First-principles data

Mg2Cd (Cmcm) (+2.4% uniaxial strain along [010], other dimensions held) was studied in DFT (PBE), where its ⟨d_NN⟩ equals 3.121 Å, its min. Mg–1NN distance equals 3.109 Å and its longest Mg bond length in the first coordination shell equals 3.257 Å.

MgZnAl₄O₈ (F4̄3m) (ε_biax = +2.25% in the (001) plane, all other strains zero) was studied in DFT (PBE), where its ⟨d_NN⟩ equals 1.952 Å, its min. O–1NN distance equals 1.941 Å and its longest O bond length in the first coordination shell equals 2.008 Å.

Within PBE+D3(BJ), WMoTe₄ (P2₁/m) (ε_biax = +1.6% in the (001) plane, all other strains zero) is found to have a ⟨d_NN⟩ of 2.747 Å, a min. Mo–1NN distance of 2.706 Å and a longest Mo bond length in the first coordination shell of 2.919 Å.

Within DFT (PBE), Ba₃HfTi₂O₉ (Amm2) (under uniaxial strain of +2% in the [001] direction, other dimensions fixed) is found to have a ⟨d_NN⟩ of 2.129 Å, a min. Hf–1NN distance of 2.036 Å and a longest Hf bond length in the first coordination shell of 2.206 Å.

SrBaHf₂O₆ (P4/mmm) (under uniaxial strain of -1.5% in the [110] direction, other dimensions fixed) was studied in DFT-LDA, where its ⟨d_NN⟩ equals 2.194 Å, its min. Sr–1NN distance equals 2.845 Å and its longest Sr bond length in the first coordination shell equals 2.892 Å.

Within DFT (PBEsol), WTiO₄ (Cmmm) (+1.12% shear deformation between [100] and [010]) is found to have a ⟨d_NN⟩ of 1.971 Å, a min. Ti–1NN distance of 1.962 Å and a longest Ti bond length in the first coordination shell of 1.994 Å.

Ir₂Pd₃ (Immm) (+1.2% shear deformation between [001] and [100]) was studied in DFT (PBEsol), where its ⟨d_NN⟩ equals 2.678 Å, its min. Ir–1NN distance equals 2.636 Å and its longest Ir bond length in the first coordination shell equals 2.755 Å.

NbFe₆Si₆ (P6/mmm) (using the NbFe₆Ge₆ cell parameters) was studied in DFT (PBEsol), where its ⟨d_NN⟩ equals 2.471 Å and its average distance from the Si site to its first coordination shell equals 2.493 Å.

HfTi3O8 (P-4m2) (+2.25% shear strain between [110] and [001]) was studied in DFT (PBE) (remark: doubtful: the cells may differ in a second way, such as a distortion that only some of them made, so their differences needn't come from the stated change), where its ⟨d_NN⟩ equals 1.963 Å, its min. Ti–1NN distance equals 1.928 Å and its longest Ti bond length in the first coordination shell equals 2.024 Å.

Within DFT (PBEsol), Chevrel-phase LiMo₆Se₈ (R3̄) (ε_biax = -4.5% in the (0001) plane, all other strains zero) is found to have a ⟨d_NN⟩ of 2.500 Å, a min. Se–1NN distance of 2.499 Å and a longest Se bond length in the first coordination shell of 2.588 Å.

C15 ZrZn2 (Fd-3m) (-3% uniaxial strain along [001], other dimensions held) was studied in DFT (PBEsol), where its ⟨d_NN⟩ equals 2.667 Å, its min. Zr–1NN distance equals 2.939 Å and its longest Zr bond length in the first coordination shell equals 3.115 Å.

SnCdSSe (R3m) (on the lattice of SnGeSSe) was studied in r2SCAN meta-GGA, where its ⟨d_NN⟩ equals 2.727 Å and its average distance from the Cd site to its 6 nearest neighbors equals 2.847 Å.

Within PBE+D3(BJ), HfSnS₂Se₂ (P2/m) (ε_biax = +1% in the (100) plane, all other strains zero) is found to have a ⟨d_NN⟩ of 2.621 Å, a min. Hf–1NN distance of 2.554 Å and a longest Hf bond length in the first coordination shell of 2.731 Å.

Mg₃AsH₃ (Pm3̄m) (using the Mg₃PH₃ cell parameters) was studied in DFT (PBEsol), where its ⟨d_NN⟩ equals 2.394 Å and its average distance from the As site to its 6 nearest neighbors equals 2.394 Å.

Within PBE+D3(BJ), tetragonal BiOCl (P4/nmm) (under uniaxial strain of +2% in the [001] direction, other dimensions fixed) is found to have a ⟨d_NN⟩ of 2.580 Å, a min. O–1NN distance of 2.333 Å and a longest O bond length in the first coordination shell of 2.333 Å.

Within DFT (PBEsol), ZnLu₂O₄ (I4/mmm) (using the ZnLa₂O₄ cell parameters) is found to have a ⟨d_NN⟩ of 2.065 Å and an average distance from the Lu site to its first coordination shell of 2.155 Å.

Within DFT (PBE), an isolated sheet of ZrSnS₂Se₂ (biaxial in-plane strain ε = -1.5%) is found to have a ⟨d_NN⟩ of 2.594 Å, a height difference Δz between the highest and lowest atoms of 3.256 Å, a min. S–1NN distance of 2.507 Å and a longest S bond length in the first coordination shell of 2.783 Å.

Zn₂SbAsO₇ (C2/m) (using the Zn₂VAsO₇ cell parameters) was studied in DFT (PBEsol), where its ⟨d_NN⟩ equals 1.822 Å and its average distance from the Sb site to its 4 nearest neighbors equals 1.905 Å.

Ge₅Si₁₁ (Pm) (ε_biax = +1% in the (001) plane, all other strains zero) was studied in r2SCAN meta-GGA, where its ⟨d_NN⟩ equals 2.383 Å, its min. Ge–1NN distance equals 2.391 Å and its longest Ge bond length in the first coordination shell equals 2.444 Å.

Within r2SCAN meta-GGA, VTi₃Si₈ (Amm2) (using the HfTi₃Si₈ cell parameters) is found to have a ⟨d_NN⟩ of 2.509 Å and an average distance from the V site to its 10 nearest neighbors of 2.671 Å.

Within rVV10, Sn3CdO4 (P4mm) (on the lattice of Sn3MgO4) is found to have a ⟨d_NN⟩ of 2.238 Å and an average distance from the Cd site to its 4 nearest neighbors of 2.214 Å.

Within DFT (PBE), NiSb₃ (Im3̄) (using the RhSb₃ cell parameters) is found to have a ⟨d_NN⟩ of 2.625 Å and an average distance from the Ni site to its 6 nearest neighbors of 2.625 Å.

Within DFT (PBEsol), RbPbBr3 (Pm-3m) (on the lattice of RbCdBr3) is found to have a ⟨d_NN⟩ of 2.951 Å and an average distance from the Pb site to its 6 nearest neighbors of 2.725 Å.

Cs2TeI6 (Fm-3m) (+2.4% shear strain between [110] and [001]) was studied in DFT (PBEsol), where its ⟨d_NN⟩ equals 3.185 Å, its min. Cs–1NN distance equals 4.068 Å and its longest Cs bond length in the first coordination shell equals 4.142 Å.